First-principles data

Q: What does rev-vdW-DF2 give for Bi$_2$Sr$_2$IBr [P4mm]?
A: The net magnetization is 0.00 μ_B/atom.

Q: What does r²SCAN+rVV10 give for Ga$_2$HgTe$_2$Br$_4$ [P2/m]?
A: The net magnetization is 0.00 μ_B/atom.

Task: estimate the r²SCAN result for CaGe [Cmcm].
Answer: net magnetization 0.00 μ_B/atom

Q: What does HSE give for CsLiWO4 [P63]?
A: The net magnetization is 0.00 μ_B/atom.

Q: What does r²SCAN give for spinel Al$_2$ZnSe$_4$?
A: The net magnetization is 0.00 μ_B/atom.

Task: estimate the r²SCAN+rVV10 result for Sc$_4$RbSe$_5$ [P$\bar{6}$m2].
Answer: net magnetization 0.00 μ_B/atom

Q: What does r²SCAN give for ZnPbS$_2$ [Pnma]?
A: The net magnetization is 0.00 μ_B/atom.

Task: estimate the GGA-PBEsol result for SrPbC$_2$O$_6$ [R3m].
Answer: net magnetization 0.00 μ_B/atom

Q: What does r²SCAN+rVV10 give for BaNaP [P4/nmm]?
A: The net magnetization is 0.00 μ_B/atom.

Task: estimate the HSE06+D3 result for SrSeS [Ima2].
Answer: net magnetization 0.00 μ_B/atom

Task: estimate the r²SCAN+rVV10 result for LuBrO$_5$H$_2$ [P1].
Answer: net magnetization 0.00 μ_B/atom

Task: estimate the HSE result for Li5BiO5 [P-1].
Answer: net magnetization 0.00 μ_B/atom

Task: estimate the r²SCAN+rVV10 result for IrSbS [Pmn2$_1$].
Answer: net magnetization 0.00 μ_B/atom

Q: What does r²SCAN give for Pd15Al16 [Fm-3m]?
A: The net magnetization is 0.00 μ_B/atom.

Task: estimate the r²SCAN result for Rb$_2$N$_3$Br [I4/mmm].
Answer: net magnetization 0.00 μ_B/atom

Q: What does r²SCAN+rVV10 give for K4RhPdC4 [P-3m1]?
A: The net magnetization is 0.10 μ_B/atom.

Q: What does r²SCAN give for MoSI [F-43m]?
A: The net magnetization is 0.00 μ_B/atom.

Task: estimate the r²SCAN result for RhSrGeH [P4/nmm].
Answer: net magnetization 0.00 μ_B/atom

Q: What does r²SCAN give for Nb$_3$BaK$_2$O$_9$ [P4/mmm]?
A: The net magnetization is 0.00 μ_B/atom.

Q: What does r²SCAN give for Sn$_5$Nb$_3$Cs [P6/mmm]?
A: The net magnetization is 0.00 μ_B/atom.

Task: estimate the r²SCAN result for Li$_5$CsS$_3$ [Pnnm].
Answer: net magnetization 0.00 μ_B/atom

Q: What does HSE give for CuYAsI [P$\bar{3}$m1]?
A: The net magnetization is 0.00 μ_B/atom.

Q: What does r²SCAN give for CoRbCsH$_5$ [Ama2]?
A: The net magnetization is 0.00 μ_B/atom.

Q: What does r²SCAN give for RbZn2(BO3)Br2 [R32]?
A: The net magnetization is 0.00 μ_B/atom.